Calculated properties

When AlIr (Pm-3m) is measured, the density is 13.709 g/cm³ (X-ray). With PBE, we obtain for B2 AlIr a calculated density of 13.27 g/cm3, an energy above the convex hull of competing phases of -293 meV/atom, a crystal binding energy relative to isolated atoms of 6.31 eV atom⁻¹ and a total DOS at the Fermi energy of 0.21 per eV per atom.
Calculations on the (11-21) face of hexagonal Ru$_3$LaB$_2$ [P6/mmm, No. 191] with learned potential, on a structure that it relaxed and DFT didn't yield a nitrogen adatom adsorption energy E$_{ad}$ predicted by an ML potential on its own relaxed structure of -1.16 eV, an oxygen adatom adsorption energy E$_{ad}$ predicted by an ML potential on its own relaxed structure of -1.37 eV and a nitrogen adsorption energy minus oxygen adsorption energy with structures relaxed and evaluated by a machine-learning potential of 0.21 eV.
Calculations on the −1%-strained NC–Si–NH–Si(O)–Cl dimer structure with PBE yield a destabilisation due to strain and steric congestion of 1.17 eV per dimer and an ionisation energy I of 6.43 eV.
With rev-vdW-DF2, we obtain for rhombohedral BePb$_6$I$_{14}$ [R3, No. 146] a volume per atom of 42.2 Å³/atom.